Simulation summary

Crystal	Symmetry	Case	Functional	Remark	Result
cubic yttria	Ia-3, No. 206	H–Ca defect pair (H_i–Ca_Y), global-minimum configuration found for each charge state	HSEsol	not checked against measurements	lowest principal elastic dipole moment at charge 0 (positive sign: defect expands the lattice) 1.7 eV; intermediate eigenvalue of the elastic dipole tensor in charge state 0 (positive for lattice expansion) 3.5 eV; P1 in the 0 charge state (elastic dipole principal values ordered P1 ≥ P2 ≥ P3, positive for dilatation of the crystal) 6.3 eV
GaN (gallium nitride)	-	Mn–F defect pair (Mn_Ga–F_N), global-minimum configuration found for each charge state	DFT (r2SCAN)	not checked against measurements	lowest principal value of the defect elastic dipole, q = +2, Fermi energy at the valence-band maximum (expansion positive) 0.2 eV; median eigenvalue of Pij for q = +2 and EF = Ev (positive = lattice expansion) 12.6 eV; highest principal component of the elastic dipole tensor, P_max (charge state +2, Fermi level at the valence band maximum, positive for expansion of the host) 15.1 eV
monoclinic zirconium dioxide	-	Y–Mg defect pair (Y_Zr–Mg_Zr), global-minimum configuration found for each charge state	DFT (r2SCAN)	the supercell may bias an open shell's anisotropy; not checked against measurements	lowest principal elastic dipole moment at charge 0 (positive sign: defect expands the lattice) 1.8 eV; intermediate eigenvalue of the elastic dipole tensor in charge state 0 (positive for lattice expansion) 5.5 eV; P1 in the 0 charge state (elastic dipole principal values ordered P1 ≥ P2 ≥ P3, positive for dilatation of the crystal) 12.7 eV
GaAs (gallium arsenide)	-	Na on the Ga site (Na_Ga), global-minimum configuration found for each charge state	DD-r²SCAN	the spin is unsure	lowest principal elastic dipole moment at charge 0 (positive sign: defect expands the lattice) 5.0 eV; intermediate eigenvalue of the elastic dipole tensor in charge state 0 (positive for lattice expansion) 6.1 eV; P1 in the 0 charge state (elastic dipole principal values ordered P1 ≥ P2 ≥ P3, positive for dilatation of the crystal) 8.3 eV
monoclinic hafnia	-	S–S defect pair (S_O–S_O), global-minimum configuration found for each charge state	DFT (r2SCAN)	not checked against measurements	lowest principal elastic dipole moment at charge 0 (positive sign: defect expands the lattice) -2.2 eV; intermediate eigenvalue of the elastic dipole tensor in charge state 0 (positive for lattice expansion) 20.6 eV; P1 in the 0 charge state (elastic dipole principal values ordered P1 ≥ P2 ≥ P3, positive for dilatation of the crystal) 32.6 eV
4H-silicon carbide	P6_3mc, No. 186	O–Ge defect pair (O_C–Ge_Si), global-minimum configuration found for each charge state	DFT (r2SCAN)	not checked against measurements	lowest principal value of the defect elastic dipole, q = +1, Fermi energy at the valence-band maximum (expansion positive) -1.4 eV; median eigenvalue of Pij for q = +1 and EF = Ev (positive = lattice expansion) 3.2 eV; highest principal component of the elastic dipole tensor, P_max (charge state +1, Fermi level at the valence band maximum, positive for expansion of the host) 14.5 eV
ZnO (zinc oxide)	-	Os on the Zn site (Os_Zn), global-minimum configuration found for each charge state	hybrid DFT (HSE06)	not checked against measurements	lowest principal value of the defect elastic dipole, q = +3, Fermi energy at the valence-band maximum (expansion positive) 11.8 eV; median eigenvalue of Pij for q = +3 and EF = Ev (positive = lattice expansion) 18.6 eV; highest principal component of the elastic dipole tensor, P_max (charge state +3, Fermi level at the valence band maximum, positive for expansion of the host) 18.8 eV
AlN (aluminum nitride)	-	Zr–O defect pair (Zr_Al–O_N), global-minimum configuration found for each charge state	DD-r²SCAN	not checked against measurements	lowest principal value of the defect elastic dipole, q = -1, Fermi energy at the valence-band maximum (expansion positive) 10.0 eV; median eigenvalue of Pij for q = -1 and EF = Ev (positive = lattice expansion) 22.9 eV; highest principal component of the elastic dipole tensor, P_max (charge state -1, Fermi level at the valence band maximum, positive for expansion of the host) 24.4 eV
rutile SnO2	P42/mnm	Co on Sn's site, in its lowest form at each charge	hybrid DFT (HSE06)	the spin is unsure; the supercell may bias an open shell's anisotropy; not checked against measurements	lowest principal value of the defect elastic dipole, q = +1, Fermi energy at the valence-band maximum (expansion positive) -16.0 eV; median eigenvalue of Pij for q = +1 and EF = Ev (positive = lattice expansion) -14.9 eV; highest principal component of the elastic dipole tensor, P_max (charge state +1, Fermi level at the valence band maximum, positive for expansion of the host) -10.5 eV
HfSiO4 (hafnium silicate)	I4_1/amd, No. 141	Ti interstitial defect (Ti_i), lowest-energy state along the hop path	DFT (r2SCAN)	depends on the cell's size; a rival form or path lies close; not checked against measurements	lowest principal value of the defect elastic dipole, q = +4, Fermi energy at the valence-band maximum (expansion positive) 15.9 eV; median eigenvalue of Pij for q = +4 and EF = Ev (positive = lattice expansion) 23.5 eV; highest principal component of the elastic dipole tensor, P_max (charge state +4, Fermi level at the valence band maximum, positive for expansion of the host) 27.7 eV
C (carbon)	Fd-3m, No. 227	Sn–Al defect pair (Sn_C–Al_C), global-minimum configuration found for each charge state	DD-r²SCAN	-	lowest principal elastic dipole moment at charge 0 (positive sign: defect expands the lattice) 54.9 eV; intermediate eigenvalue of the elastic dipole tensor in charge state 0 (positive for lattice expansion) 76.2 eV; P1 in the 0 charge state (elastic dipole principal values ordered P1 ≥ P2 ≥ P3, positive for dilatation of the crystal) 78.8 eV
bixbyite In2O3	Ia-3	Zr on In's site next to interstitial O, in its lowest form at each charge	hybrid DFT (HSE06)	not checked against measurements	lowest principal value of the defect elastic dipole, q = -1, Fermi energy at the valence-band maximum (expansion positive) 4.1 eV; median eigenvalue of Pij for q = -1 and EF = Ev (positive = lattice expansion) 8.8 eV; highest principal component of the elastic dipole tensor, P_max (charge state -1, Fermi level at the valence band maximum, positive for expansion of the host) 9.8 eV